formula & symmetry & system & functional & remark & result \\
\hline
monoclinic Ti2SiGe3 & No. 5 & - & vdW-DF2 & - & density of states within about 0.4 eV of the Fermi energy 0.385 states/eV per atom \\
GaAlAsSb & Pmm2 & (100) surface, 6.3 Å film & DFT-r2SCAN & - & specific surface energy 0.73 J/m2 \\
Ba2MgAu6Si & R-3m & Ag substituting for Au, 1 in 18 & r2SCAN+SOC & doubtful: it includes the strain energy of another functional's geometry & ΔE_sub 0.64 eV \\
tetragonal VNiGa(110) surface & No. 107 & 15.1-Å-thick slab & r2SCAN+rVV10 & - & density of states within about 0.2 eV of the Fermi energy 0.800 states/eV per atom \\
monoclinic Ti3Cu2Al4(010) surface & No. 12 & 8.5-Å-thick slab & PET-MAD-S 1.6 (machine-learned potential) & - & specific surface energy 1.76 J/m2 \\
Y4ScAg5 & P4/mmm & (110) surface, 9.9 Å film & DFT-PBEsol & - & electron work function 3.36 eV \\
orthorhombic WMo3Se4Te4 & No. 25 & molybdenum-site tantalum (TaMo) (site 3 of 3), on 1 of 6 sublattice sites & r2SCAN+rVV10 & - & net spin magnetisation per cell 0.923 Bohr magnetons; maximum site-projected spin moment 0.283 Bohr magnetons \\
PdNiCu4 & - & film, in (110) orientation,, ≈9 Å thick, Cu → Ag substitution at the outermost Cu sites & DFT-r2SCAN & doubtful & density of states within about 0.2 eV of the Fermi energy 0.485 states/eV per atom \\
orthorhombic SrMgSn & No. 62 & - & DFT (LDA) & doubtful: it includes the strain energy of another functional's geometry & E_f -0.62 eV atom⁻¹ \\
orthorhombic K4Re2OCl10 & No. 69 & - & DFT (LDA) & not the ground state & maximum site-projected spin moment 0.758 Bohr magnetons \\
monoclinic GeSi4C2 & No. 8 & - & DFT-HSE06 & - & density of states within about 0.4 eV of the Fermi energy 0.137 states/eV per atom \\
trigonal Ga3AlP3Sb & No. 156 & gallium-site germanium (GeGa) (site 2 of 6), on 1 of 18 sublattice sites & r2SCAN+rVV10 & - & ΔE_sub 1.33 eV \\
Rb2AgNiF6 & Fm-3m & (110) surface, 5.9 Å film & DFT-HSE06 & - & E_vac − E_VBM 7.07 eV \\
monoclinic Sr2Ni6Sn & No. 12 & - & DFT-r2SCAN & - & E_f 0.02 eV atom⁻¹ \\
hexagonal Mg2TaAlB8 & No. 191 & neutral missing tantalum atom (VTa), calculated in a cell of 48 atoms & DFT-r2SCAN & - & mean outward relaxation of the nearest neighbours around the defect -0.061 Å; maximum change in position of a host atom 0.106 Å \\
orthorhombic Ti3TaW4(100) surface & No. 35 & 7.9-Å-thick slab & r2SCAN+SOC & - & electron work function 3.83 eV \\